Crystal & System & Theory & Remark & Result \\
\hline
hydroxylated monoclinic HfO2(-111), with 2.3 terminal OH and 2.3 bridging OH per nm² & C atom (in C3H9HfNO; bonded to 3 H and C) of the adsorbed product of the step (O)2Hf(NEtMe)2* + H2O → (O)2Hf(NEtMe)(OH)* + HNEtMe (earlier: Hf(NEtMe)4 binds at O-H and loses NEtMe as HNEtMe, then the grafted group loses NEtMe as HNEtMe to another O-H), coverage 0.76 per nm² & r2SCAN+rVV10 & the product may have lower forms & shortest C-H bond distance 1.09 Å; d_max(C–H) 1.10 Å; C-C bond distance 1.52 Å; perpendicular height above the outermost heavy atom of the adsorbate-free substrate 2.1 Å \\
hydroxylated alpha-phase Al2O3 (0001) with 15.3 × 10¹⁴ bridging OH groups per cm² & C atom (bonded to 3 H and C; one of 3 alike) of intact adsorbed GaEt3, at a coverage of 0.73/nm² & r2SCAN+rVV10 & - & shortest C-H bond distance 1.09 Å; d_max(C–H) 1.10 Å; C-C bond distance 1.54 Å; perpendicular height above the outermost heavy atom of the adsorbate-free substrate 3.1 Å \\
bare W(110) & C atom (in CH3; bonded to 3 H, and to 3 W of the surface; one of 2 alike) of reacted InMe3 (split into CH3In (on W) and 2 × CH3 (on W)), coverage 0.88 per nm² & r2SCAN+rVV10 & other products may be lower & shortest C-H bond distance 1.11 Å; d_max(C–H) 1.12 Å; distance from C to the nearest surface W atom 2.28 Å; longest C–W bond length to the surface 2.43 Å; perpendicular height above the outermost heavy atom of the adsorbate-free substrate 1.7 Å \\
β-Si3N4(0001) (6.0 NH2/nm², 6.0 NH/nm²) & C atom (in C6H19HfN4; bonded to 3 H and N; one of 2 alike) of the adsorbed product of the step N-Hf(NEtMe)3* + N2H4 → N-Hf(NEtMe)2(NHNH2)* + HNEtMe (earlier: Hf(NEtMe)4 binds at N-H and loses NEtMe as HNEtMe), at a coverage of 0.67/nm² & r2SCAN+rVV10 & the product may have lower forms & shortest C-H bond distance 1.09 Å; d_max(C–H) 1.10 Å; C-N bond distance 1.44 Å; perpendicular height above the outermost heavy atom of the adsorbate-free substrate 4.4 Å \\
bare (110) face of RuAl & C atom (bonded to 3 H and N; one of 3 alike) of intact adsorbed NMe3, at a coverage of 1.00/nm² & r2SCAN+rVV10 & - & shortest C-H bond distance 1.09 Å; d_max(C–H) 1.10 Å; C-N bond distance 1.48 Å; perpendicular height above the outermost heavy atom of the adsorbate-free substrate 3.1 Å \\
amorphous SiO2 surface with OH at an areal density of 4.1 nm⁻² & C atom (in a molecule with no bond to the surface; bonded to 2 H, C and Si) of intact adsorbed (3-aminopropyl)triethoxysilane, at a coverage of 0.69/nm² & r2SCAN+rVV10 & one small patch, and a learned potential made the glass; the surface is metastable, as it has a lower form & shortest C-H bond distance 1.09 Å; d_max(C–H) 1.10 Å; C-C bond distance 1.54 Å; C-Si bond distance 1.85 Å; perpendicular height above the outermost heavy atom of the adsorbate-free substrate 1.3 Å \\
clean C54-TiSi2(001) slab & C atom (bonded to 3 H and N; one of 2 alike) of intact adsorbed HNMe2, at a coverage of 0.64/nm² & r2SCAN+rVV10 & the thin slab distorts; the surface is metastable, as it has a lower form & shortest C-H bond distance 1.09 Å; d_max(C–H) 1.10 Å; C-N bond distance 1.48 Å; perpendicular height above the outermost heavy atom of the adsorbate-free substrate 3.1 Å \\
Mo(110) with one threefold-site O atom per two top-layer Mo atoms (2×1 periodicity) & C atom (bonded to 3 H and N; one of 6 alike) of intact adsorbed ZrCp(NMe2)3, at a coverage of 0.89/nm² & r2SCAN+rVV10 & at best metastable, as a reacted form is lower & shortest C-H bond distance 1.09 Å; d_max(C–H) 1.10 Å; C-N bond distance 1.48 Å; perpendicular height above the outermost heavy atom of the adsorbate-free substrate 2.1 Å \\
pristine ruthenium (0001) substrate & C atom (bonded to 2 H, O and C; one of 4 alike) of intact adsorbed Si(OEt)4, at a coverage of 0.99/nm² & r2SCAN+rVV10 & - & shortest C-H bond distance 1.09 Å; d_max(C–H) 1.10 Å; C-O bond distance 1.46 Å; C-C bond distance 1.50 Å; perpendicular height above the outermost heavy atom of the adsorbate-free substrate 3.1 Å \\
bare (10-10) face of AlN & C atom (bonded to 3 H and Al, and to Al of the surface) of intact adsorbed AlMe2Cl, at a coverage of 1.08/nm² & r2SCAN+rVV10 & at best metastable, as a reacted form is lower & shortest C-H bond distance 1.09 Å; d_max(C–H) 1.11 Å; C-Al bond distance 2.27 Å; adsorbate–substrate bond distance d(C–Al) 2.09 Å; perpendicular height above the outermost heavy atom of the adsorbate-free substrate 2.1 Å \\
gaseous N,N-dimethylpropylamine (NMe2Pr) & C atom (bonded to 2 H, N and C), isolated molecule & r2SCAN+rVV10 & - & shortest C-H bond distance 1.09 Å; d_max(C–H) 1.11 Å; C-N bond distance 1.46 Å; C-C bond distance 1.52 Å \\
bare (110) face of NiAl & C atom (in CH3; bonded to 3 H, and to Al and 2 Ni of the surface) of reacted ZnMe2 (split into CH3Zn (on Al and Ni) and CH3 (on Al and Ni)), at a coverage of 1.08/nm² & r2SCAN+rVV10 & other products may be lower & shortest C-H bond distance 1.10 Å; d_max(C–H) 1.11 Å; adsorbate–substrate bond distance d(C–Al) 2.17 Å; distance from C to the nearest surface Ni atom 2.23 Å; longest C–Ni bond length to the surface 2.24 Å; perpendicular height above the outermost heavy atom of the adsorbate-free substrate 1.6 Å \\
pristine rhodium (111) substrate & C atom (bonded to 2 H, O and C; one of 4 alike) of intact adsorbed Si(OEt)4, at a coverage of 1.01/nm² & r2SCAN+rVV10 & - & shortest C-H bond distance 1.09 Å; d_max(C–H) 1.10 Å; C-O bond distance 1.45 Å; C-C bond distance 1.51 Å; perpendicular height above the outermost heavy atom of the adsorbate-free substrate 3.1 Å \\
gaseous methanol (MeOH) & C atom (bonded to 3 H and O), free molecule & r2SCAN+rVV10 & - & shortest C-H bond distance 1.09 Å; d_max(C–H) 1.10 Å; C-O bond distance 1.42 Å \\
bare hexagonal La2O3(0001) surface & C atom (in C3H9Si; bonded to 3 H and Si, and to La of the surface) of the adsorbed product of the step SiMe3(NMe2) → SiMe3* + NMe2*, at a coverage of 0.83/nm² & r2SCAN+rVV10 & the product may have lower forms & shortest C-H bond distance 1.09 Å; d_max(C–H) 1.10 Å; C-Si bond distance 1.87 Å; adsorbate–substrate bond distance d(C–La) 3.23 Å; perpendicular height above the outermost heavy atom of the adsorbate-free substrate 2.6 Å \\
pristine copper (111) substrate & C atom (bonded to 3 H and Si; one of 3 alike) of intact adsorbed SiMe3Cl, at a coverage of 1.14/nm² & r2SCAN+rVV10 & - & shortest C-H bond distance 1.09 Å; d_max(C–H) 1.10 Å; C-Si bond distance 1.85 Å; perpendicular height above the outermost heavy atom of the adsorbate-free substrate 3.5 Å \\
bare (100) face of TiN & C atom (bonded to 3 H and N; one of 3 alike) of intact adsorbed NMe3, at a coverage of 0.86/nm² & r2SCAN+rVV10 & - & shortest C-H bond distance 1.09 Å; d_max(C–H) 1.10 Å; C-N bond distance 1.47 Å; perpendicular height above the outermost heavy atom of the adsorbate-free substrate 2.9 Å \\
bare (100)-oriented silicon surface with asymmetric dimers in a primitive (2×2) pattern & C atom (bonded to 3 H and Al, and to Si of the surface) of intact adsorbed AlHMe2, at a coverage of 0.85/nm² & r2SCAN+rVV10 & at best metastable, as a reacted form is lower & shortest C-H bond distance 1.10 Å; d_max(C–H) 1.11 Å; C-Al bond distance 2.18 Å; adsorbate–substrate bond distance d(C–Si) 2.03 Å; perpendicular height above the outermost heavy atom of the adsorbate-free substrate 1.5 Å \\
bare NiSi(010), in the setting Pnma, whose b is the shortest axis & C atom (bonded to 3 H and Ga, and to Ni of the surface) of intact adsorbed GaMe3, coverage 0.89 per nm² & r2SCAN+rVV10 & the thin slab distorts; the surface is metastable, as it has a lower form; at best metastable, as a reacted form is lower & shortest C-H bond distance 1.09 Å; d_max(C–H) 1.10 Å; C-Ga bond distance 2.22 Å; adsorbate–substrate bond distance d(C–Ni) 2.10 Å; perpendicular height above the outermost heavy atom of the adsorbate-free substrate 2.5 Å \\
bare non-crystalline InGaZnO4 & C atom (in C2H6N; bonded to 3 H and N; one of 2 alike) of reacted ZrCp(NMe2)3 (split into C9H17N2Zr (on O and Zn) and C2H6N (on Ga)), at a coverage of 0.86/nm² & r2SCAN+rVV10 & one small patch, and a learned potential made the glass; other products may be lower & shortest C-H bond distance 1.09 Å; d_max(C–H) 1.10 Å; C-N bond distance 1.46 Å; perpendicular height above the outermost heavy atom of the adsorbate-free substrate 0.0 Å \\
gaseous (bis(trimethylsilyl)amido)diethylindium (InEt2(hmds)) & C atom (bonded to 3 H and Si; C-Si 1.89 Å; one of 2 alike), free molecule & r2SCAN+rVV10 & - & shortest C-H bond distance 1.09 Å; d_max(C–H) 1.10 Å \\
gaseous (diethylamino)silane (SiH3(NEt2)) & C atom (bonded to 2 H, N and C; one of 2 alike), free molecule & r2SCAN+rVV10 & - & shortest C-H bond distance 1.09 Å; d_max(C–H) 1.10 Å; C-N bond distance 1.46 Å; C-C bond distance 1.53 Å \\
adsorbate-free CoSi2(111) cut to expose an intact Si-Co-Si sandwich layer & C atom (in C2H6N; bonded to 3 H and N; one of 2 alike) of reacted Sn(NMe2)4 (split into C6H18N3Sn (on Co and Si) and C2H6N (on Si)), at a coverage of 0.91/nm² & r2SCAN+rVV10 & other products may be lower & shortest C-H bond distance 1.09 Å; d_max(C–H) 1.10 Å; C-N bond distance 1.45 Å; perpendicular height above the outermost heavy atom of the adsorbate-free substrate 2.5 Å \\
pristine monoclinic ZrO2(-111) & C atom (in C3H9Si; bonded to 3 H and Si; one of 3 alike) of reacted SiHMe3 (split into C3H9Si (on O) and H (on Zr)), at a coverage of 0.75/nm² & r2SCAN+rVV10 & other products may be lower & shortest C-H bond distance 1.09 Å; d_max(C–H) 1.10 Å; C-Si bond distance 1.87 Å; perpendicular height above the outermost heavy atom of the adsorbate-free substrate 1.9 Å \\